DFT results

beta-Si3N4 (0001) (clean surface), N atom (bonded to 2 C and Zr, and to Si of the surface; one of 3 alike) of intact adsorbed ZrCp(NMe2)3, coverage 0.67 × 10¹⁴ cm⁻²
functional: HSE06 ΔSCF on r²SCAN+rVV10 geometries
remark: not checked against measurements; the surface is metastable, as it has a lower form; partly dissociated, with a bond stretched by over 18%
ΔBE N 1s vs. isolated ZrCp(NMe2)3 molecule (N bonded to 2 C and Zr, 3-atom average): 1.89 eV

hexagonal GaN, substitutional Hg on the Ga site (HgGa), charge -1, atom: N with 3 Ga at 1.89 to 1.90 Å and 1 Hg at 2.23 Å, 2.2 Å from the defect
functional: r²SCAN ΔSCF
remark: such values missed their lab check
N 1s binding energy shift with respect to the pristine bulk: -1.02 eV
initial-state component of the nitrogen 1s XPS chemical shift, referenced to the defect-free host: -0.86 eV
screening contribution to the N 1s binding-energy shift with respect to the pristine crystal: -0.16 eV

bare a-Al2O3, N atom (bonded to H and 2 C, and to Al of the surface) of intact adsorbed HNMe2, coverage 0.90 × 10¹⁴ cm⁻²
functional: PBEsol ΔSCF on r²SCAN+rVV10 geometries
remark: not checked against measurements; one small patch, and a learned potential made the glass
core-level N 1s binding-energy shift relative to N bonded to H and 2 C in gaseous HNMe2: 1.89 eV

O-covered Mo(110) (0.50 ML, threefold sites, 2×1), N atom (in C4H10N; bonded to 2 C, and to 2 Mo of the surface) of reacted Hf(NEt2)4 (split into C12H30HfN3 (on O) and C4H10N (on Mo)), coverage 0.55 × 10¹⁴ cm⁻²
functional: PBEsol ΔSCF on r²SCAN+rVV10 geometries
remark: not checked against measurements; other products may be lower
core-level N 1s binding-energy shift (relative to N bonded to 2 C and Hf in gaseous Hf(NEt2)4, after adding the adsorbate-free surface's work function): 0.68 eV

SiO2/Si3N4 interface, N atom (bonded to 1 B at 1.50 Å and 2 Si at 1.75 to 1.78 Å; bonded to the added B; 5.2 Å into the amorphous Si3N4 from the interface) at a Si dangling bond (backed by three N) with B in place of the Si (charge 0; 6.6 Å into the amorphous Si3N4 from the interface) in a stack
functional: PBEsol ΔSCF on HSE06 geometries
remark: atoms' shifts narrowly missed their lab check; one small model of the interface
N 1s BE shift vs. the same atom without the defect: 0.04 eV
N 1s ΔBE, initial-state part (with defect minus without, same atom): -0.03 eV
screening part of the defect-induced N 1s core-level shift (same atom, with vs. without the defect): 0.07 eV

(-111)-oriented monoclinic HfO2 after surface hydroxylation (2.3 × 10¹⁴ terminal and 2.3 × 10¹⁴ bridging OH groups/cm²), N atom (in C6H18HfN3; bonded to 2 C and Hf) of the adsorbed product of the step O-H* + HfCp(NMe2)3 → O-Hf(NMe2)3* + CpH, coverage 0.76 × 10¹⁴ cm⁻²
functional: r²SCAN ΔSCF on r²SCAN+rVV10 geometries
remark: not checked against measurements; the product may have lower forms
core-level shift of N 1s, referenced to N bonded to 2 C and Hf in isolated HfCp(NMe2)3, mean of 3 such atoms: -0.18 eV
initial-state term of the N 1s BE shift, ref. N bonded to 2 C and Hf in gaseous HfCp(NMe2)3 (average of 3 such atoms): 0.59 eV
ΔBE_FS(N 1s) vs. N bonded to 2 C and Hf in gas-phase CpHf(NMe2)3, averaged over 3 such atoms: -0.77 eV

OH-terminated α-cristobalite SiO2(101) bearing 4.9 single Si–OH groups per square nanometer, N atom (in C6H20N4Ta; bonded to 2 C and Ta; accepting an H bond from O) of the adsorbed product of the step O-Ta(NMe2)4* + NH3 → O-Ta(NH2)(NMe2)3* + HNMe2 (earlier: Ta(NMe2)5 binds at O-H and loses NMe2 as HNMe2), coverage 0.61 × 10¹⁴ cm⁻²
functional: r²SCAN ΔSCF on r²SCAN+rVV10 geometries
remark: not checked against measurements; the product may have lower forms
N 1s core-level shift vs. N bonded to 2 C and Ta in gas-phase Ta(NMe2)5, averaged over 5 such atoms: 1.28 eV
initial-state N 1s chemical shift relative to N bonded to 2 C and Ta in gaseous PDMAT, averaged over 5 such sites: 1.82 eV
final-state (screening) part of the N 1s shift relative to N bonded to 2 C and Ta in gaseous Ta(NMe2)5, a mean over 5 such atoms: -0.54 eV

wurtzite AlN (P6_3mc), Hf-Mg pair (HfAl–MgAl), charge 0, atom: N with 2 Al at 1.86 Å, 1 Hf at 1.98 Å and 1 Mg at 2.07 Å, 2.0 Å from the defect
functional: PBEsol ΔSCF on r²SCAN geometries
remark: such values missed their lab check
N 1s binding energy shift with respect to the pristine bulk: -0.33 eV